## amorphous SiO2 with 4.1×10¹⁴ OH/cm², reaction O-[C6H12BO2]* + MoCl5 → O-MoCl4* + [C6H12BO2]Cl at a full inhibitor layer of pinacolborane (bound by HBpin + H* → BC6H12O2* + H2; 2.8 per nm²), less one molecule per cell,, 1.45 nm² surface unit cell
r2SCAN+rVV10 results
remark: one patch of a glass that a learned potential made; the slab has a lower form
Bader charge of the reacting O atom at the transition state: -1.40 e
Bader charge of the reacting B atom at the transition state: 2.31 e
Bader charge of the reacting Mo atom at the transition state: 2.19 e
Bader charge of the reacting Cl atom at the transition state: -0.63 e